Calculated properties

Formula	Symmetry	Theory	Energy of formation [eV per atom]
Bi1 Rb1 Te2	R-3m	r2SCAN+rVV10	-0.7
Cu3 Ga8 Mo2	I-43d	DFT (r2SCAN)	-0.2
Ba2 H4 Rh1	I4/mmm	r2SCAN+rVV10	-0.5
Ba2SrSc2O6	I4/mmm	DFT (r2SCAN)	-3.4
Al3 Be2 Y1	P6/mmm	DFT (r2SCAN)	-0.2
As1 P1 Sr1 Zn1	Imm2	DFT (r2SCAN)	-0.8
CeNi2Zn	Fm-3m	DFT (PBEsol)	-0.2
RuRhSb2	Pmc21	DFT (r2SCAN)	-0.4